Within r²SCAN, one Cl atom replacing one O atom in amorphous Ga-Zn oxide (Ga:Zn atomic ratio 5:1) (O site, first coordination shell in the undefected structure: 3 Ga at 1.87, 1.93, 1.95 Å) (remark: a learned potential made the glass; not checked against measurements; one site in one model; includes a lasting rearrangement of the glass) is found to have a Fermi level, counted upwards from the conduction band minimum, at which the ion takes two electrons and parts into a neutral O vacancy and a distant ion (charge +1) of -0.12 eV.

CH3CH2CH adsorbed on Mo/Si-terminated tetragonal MoSi2(110) was studied in rev-vdW-DF2, where its q$_{Bader}$(ads) equals -1.31 e, its ΔΦ (after minus before adsorption) at one adsorbate per 1.25 nm² equals -0.41 eV and its top harmonic vibrational frequency of the adsorbed species equals 3020 cm^-1.

Within GGA-PBEsol, magnesium and germanium co-doped zinc blende AlN, 25 at.% Mg and 25 at.% Ge on the cation sublattice (zero stress, one Al$_{24}$Mg$_{12}$Ge$_{12}$N$_{48}$ special quasirandom structure (SQS)) (remark: not checked against measurements) is found to have a lattice constant a of 4.469 angstrom.

The band of the bend of CH bonded to two C and Hf (mixed with the C-C stretch of CH bonded to two C and Hf; the 2nd highest in wavenumber of 5 such; 2 modes per cell) at the reacting site after the step N-H* + HfCp(NMe2)3 → N-Hf(C5H5)(NMe2)2* + HNMe2 on β-Si$_{3}$N$_{4}$(0001) with surface densities of 6.0 nm⁻² for NH$_{2}$ and 6.0 nm⁻² for NH (computational cell 1.5 nm² in area) was studied in GGA-PBEsol (remark: not checked against measurements; the product may have lower forms), where its IR intensity per cell with the field normal to the surface equals 0.2 km/mol.

aluminum (100) surface, bare before adsorption, with 3.1 × 10¹⁴ Br atoms/cm² adsorbed (periodic surface cell, 1.27 nm² in area) was studied in r2SCAN+rVV10 (remark: a rebuilt layer, which a real surface needn't reach), where its N$_{broken}$ (back bonds, per cell) equals 13.

An Al atom (bonded to 5 O at 1.76 to 2.22 Å; 2.4 Å from the defect's centre; 4.2 Å into the amorphous Al2O3 from the interface) at an O vacancy (charge +2; 3.0 Å into the amorphous Al2O3 from the interface) in a stack of a-ZrO$_{2}$/a-Al$_{2}$O$_{3}$ stack was studied in PBEsol ΔSCF on HSE06 geometries (remark: atoms' shifts narrowly missed their lab check; one small model of the interface; includes a wider rearrangement of the stack; the frozen core made Al's shifts 12% off in test molecules), where its E$_{B}$ − ⟨E$_{B}$⟩ for Al 2p (average taken inside the amorphous Al$_{2}$O$_{3}$ without the defect) equals 0.56 eV, its initial-state term of the Al 2p XPS chemical shift, measured from the mean peak position within the amorphous Al$_{2}$O$_{3}$ layer of the model without the defect equals 0.68 eV and its screening contribution to the Al 2p binding-energy shift with respect to the average inside the a-Al$_{2}$O$_{3}$ without the defect equals -0.12 eV.

polar orthorhombic (Pca21) Hf$_{0.5}$Zr$_{0.5}$O$_{2}$ with Sr on 3.12% of the cation sites and compensating vacancies on 1.56% of the O sites (+1% biaxially strained (111) film, disorder represented by a single Zr$_{16}$Hf$_{15}$SrO$_{63}$ SQS, concerted polarization flip, polar and spacer layers exchanging roles) was studied in GGA-PBEsol (remark: the same calculation in r2SCAN+rVV10 missed its lab check; real films switch at far lower fields), where its homogeneous-switching coercive field from the path's steepest slope, forward equals 10.1 MV/cm and its backward intrinsic coercive field (maximum-slope estimate from the switching path) equals 9.9 MV/cm.

Within r²SCAN, an In atom (bonded to 6 O; 3.68 Å from the defect) at an O vacancy (charge 0; the missing O was bonded to 1 In, 1 Ga and 2 Zn; nearest metals Ga at 1.6 Å, In at 1.6 Å, Zn at 2.7 Å, Zn at 2.9 Å and Ga at 3.1 Å) in In-Ga-Zn oxide (amorphous, 1:1:2 metal atomic ratio) (remark: not checked against measurements; a learned potential made the glass; with the core hole its sign may differ) is found to have an In 1s XPS binding energy shift (initial-state approximation) referenced to the mean of all In sites in the defect-free film of -0.14 eV and an initial-state contribution to the In 1s binding energy shift, referenced to the same atom with no defect present of 0.08 eV.

the gas-phase dissociative electron attachment e⁻ + HfCl3(O2CH) → HfCl3 + O2CH⁻ was studied in CCSD(T)//ωB97X-D3(BJ) (remark: not checked against measurements), where its thermodynamic energy threshold E$_{thr}$ at 0 K equals 2.21 eV.

MoO$_{2}$I$_{2}$* → MoOI$_{2}$* + O* on Mo(321) already carrying 16.2 × 10¹⁴ B adatoms/cm² (slab area 1.11 × 10⁻¹⁴ cm² per cell) was studied in optB88-vdW//rev-vdW-DF2 (remark: the same calculation in rev-vdW-DF2 missed its lab check on clean surfaces' barriers; it may split as it lands; the saddle has no imaginary mode on a rigid slab; the surface itself rearranges; the search may have missed a lower arrangement of the layer), where its activation energy from the adsorbed reactant equals 0.81 eV.

The band of the antisymmetric Si-C stretch of CH3 bonded to Si (mixed with the symmetric Si-N stretch of NH bonded to two Si; the higher in wavenumber of 2 such; one mode per cell) at the reacting site after the step N-H* + SiMe3(NMe2) → N-SiMe3* + HNMe2 on α-cristobalite SiO2(101) with 4.9 NH2 per nm² (1.6 nm² cell) was studied in GGA-PBEsol (remark: not checked against measurements; one of several forms of this termination; the product may have lower forms), where its IR intensity per cell with the field normal to the surface equals 0.1 km/mol.

the aqueous cleavage of the Cd-Te bond of Cd(OH)(H2O)2-TeH (a cluster model of CdTe) by HBr (3 further explicit waters, etchant at 1 mol/L, its parts already together, a path on which the metal first binds the new group) was studied in LC-ωPBE-D3(BJ)/SMD//B3LYP-D4 (remark: this method missed its lab check; the metal has fewer neighbors than in many solids, so may react far more easily than its film; the metal may hold too few waters; ωB97M-V's barriers on metals are below measured ones), where its overall free-energy barrier ΔG‡ (25 °C, largest climb from the reactants or any earlier minimum) equals 50.2 kJ/mol and its log10 of the Eyring rate constant per bond (s⁻¹) at 25 °C and 1 M preassociated etchant equals 4.0.

Be on C's site next to O on C's site in C in Fd-3m (charge -1, spin 1/2, about Cs symmetry, nucleus: C with 3 C at 1.48 to 1.49 Å, with the most spin) was studied in PBEsol on HSE06 geometries, where its ¹³C isotropic hyperfine parameter a$_{iso}$ equals 118 MHz, its axial component b of the carbon-13 hyperfine tensor (A∥ = a + 2b) equals 71.4 MHz and its net spin within the atom's Voronoi cell equals 0.603 electrons.

Within r2SCAN+rVV10//rev-vdW-DF2, the reaction TiF4(g) + 4 SiH2Cl2(g) → TiSi2(s) + 2 SiF2(g) + 8 HCl(g) (remark: this method missed its lab check, putting depositions too far uphill) is found to have a ZPE-uncorrected reaction energy (electronic energies only) of 8.85 eV, a free energy of reaction, ΔG$_{r}$, at 200 °C and a partial pressure of 1 bar for each gas of 5.55 eV, a free energy of reaction, ΔG$_{r}$, at 300 °C and a partial pressure of 1 bar for each gas of 4.91 eV and a free energy of reaction, ΔG$_{r}$, at 400 °C and a partial pressure of 1 bar for each gas of 4.27 eV.

the gas-phase dissociative ionization e⁻ + CrCp(CO)(NO) → Cr(CO)(NO)⁺ + Cp + 2 e⁻ was studied in r2SCAN-D4//ωB97X-D3(BJ) (remark: not checked against measurements), where its thermodynamic energy threshold E$_{thr}$ at 0 K equals 11.38 eV.

Within optB86b-vdW on r2SCAN geometries, Sn diffusing by the vacancy mechanism in MoC (molybdenum monocarbide) in P-6m2 (C sublattice, paired with V_C, rich limits at the elemental references or the onset of spontaneous vacancy formation, other compounds not considered) (remark: the same calculation in r2SCAN missed its lab check; an upper bound; diffusion in real samples may be far faster) is found to have an activation energy for diffusion including vacancy formation in the molybdenum-rich limit of 4.11 eV and an activation energy for diffusion including vacancy formation in the carbon-rich limit of 4.56 eV.

Within PBEsol on HSE06 geometries, Rh incorporated on the Si sublattice in 4H-carborundum in P6$_{3}$mc (4H polytype, charge -2, spin 3/2, on the hexagonal site of Si, about C3v symmetry, nucleus: Si with 4 C at 1.82 to 1.91 Å, 3.09 Å from the atom with the most spin, mean of 3 alike) is found to have a net spin within the atom's Voronoi cell of 0.026 electrons.

Within rev-vdW-DF2//r2SCAN+rVV10, the reaction H2S(g) → S(surface) + H2(g) on copper (100) surface, bare before adsorption, with 11.8 × 10¹⁴ S atoms/cm² adsorbed (periodic surface cell, 1.01 nm² in area) (remark: r2SCAN+rVV10 missed its lab check; a rebuilt layer, which a real surface needn't reach) is found to have an average reaction energy from zero to this coverage of -0.89 eV.

Within r2SCAN on HSE06 geometries, Ga on Al's site next to interstitial Cu in α-Al2O3 in R-3c (charge +2, spin 1/2, about C1 symmetry, nucleus: O with 4 Al at 1.90 to 2.10 Å and 1 Cu at 2.00 Å, 2.0 Å from the atom with the most spin) (remark: in a test radical the isotropic part was over 25% off the all-electron value) is found to have a ¹⁷O hyperfine coupling (A$_{xx}$ + A$_{yy}$ + A$_{zz}$)/3 of -17.4 MHz and a ¹⁷O anisotropic HFCC A$_{aniso}$ (A∥ = A$_{iso}$ + 2A_aniso) of -9.33 MHz.

Within HSE, Br incorporated on the O sublattice in monoclinic gallium sesquioxide (charge +2, spin 1/2, on the O site with 3 Ga at a mean 1.91 Å, about C1 symmetry, nucleus: O with 3 Ga at 1.85 to 1.92 Å, 2.82 Å from the atom with the most spin) (remark: this charge is never the stable one) is found to have a ¹⁷O principal hyperfine coupling constant (smallest in magnitude) of -1.24 MHz, a principal component of A(¹⁷O) with the second-largest magnitude of -1.48 MHz, an oxygen-17 hyperfine interaction tensor eigenvalue farthest from zero of -16.7 MHz and a core spin-polarisation contribution to A$_{iso}$(¹⁷O) of 4.00 MHz.

solid Tl(C12H28NP2S2) (C12H28NP2S2 has SMILES CC(C)P(=S)(N=P([S-])(C(C)C)C(C)C)C(C)C) (crystal of discrete molecules packed in P-1, 2 f.u. in the primitive cell) was studied in rev-vdW-DF2, where its average thallium–sulfur bond length equals 2.961 angstrom, its closest intermolecular C···C contact equals 3.38 angstrom, its shortest non-bonded C...H distance between molecules equals 2.82 angstrom, its shortest non-bonded S...H distance between molecules equals 2.94 angstrom and its shortest non-bonded Tl...S distance between molecules equals 3.16 angstrom.

Within r2SCAN+rVV10, the reaction O-Sn(tBu)(NMe2)2* + H2O → O-Sn(tBu)(NMe2)(OH)* + HNMe2 (co-reactant's ligand exchange; following O-H* + Sn(tBu)(NMe2)3 → O-Sn(tBu)(NMe2)2* + HNMe2; the grafted Sn is bonded to one O of the surface) on OH-covered bixbyite In$_{2}$O$_{3}$(111), bridging OH site density 3.4 per nm² (slab model with a 1.78 nm² lateral cell) (remark: not checked against measurements) is found to have an adsorption energy of the reactant before it reacts (negative values mean binding) of -0.80 eV, a ΔE$_{rxn}$ from the separated reactants to the separated products of 0.11 eV, a reaction energy at the most stable site found, from separated reactants to separated products of -0.24 eV, an E$_{rxn}$ with the gaseous product still adsorbed, relative to the separated reactants of -0.28 eV and a product desorption energy of 0.39 eV.

A Zn atom (bonded to 4 O and 1 H; to 4 O without the defect; 1.86 Å from the defect) at an O vacancy holding one H (charge -1; as H on metal; the missing O was bonded to 2 In and 2 Zn; nearest metals In at 1.4 Å, In at 2.3 Å, Zn at 2.4 Å, Zn at 3.1 Å and Zn at 3.1 Å) in amorphous In-Ga-Zn oxide (In:Ga:Zn = 2:1:3) was studied in r²SCAN (remark: not checked against measurements; a learned potential made the glass; it may ionize in a larger cell; metals trap two of the electrons, and in HSE06 such forms are almost never as stable as charge +1; without the cell's charged background, about 0.2 eV higher per unit of positive charge; with the core hole its sign may differ), where its Zn 1s XPS binding energy shift (initial-state approximation) referenced to the mean of all Zn sites in the defect-free film equals 0.09 eV and its initial-state contribution to the Zn 1s binding energy shift, referenced to the same atom with no defect present equals 0.17 eV.

Within HSE, antisite Ga on the P sublattice in GaP (gallium monophosphide) (charge 0, spin 1, about C3v symmetry, nucleus: Ga with 1 Ga at 2.35 Å and 3 P at 2.36 to 2.37 Å, 2.35 Å from the atom with the most spin) (remark: the ground state is unsure) is found to have a net spin within the atom's Voronoi cell of 0.001 electrons, a l = 0 projected spin population in the atom's PAW sphere of -0.009 electrons, a p-orbital spin population in the atom's PAW sphere of -0.013 electrons and a N$_{d}$↑ − N$_{d}$↓ in the atom's PAW sphere of 0.012 electrons.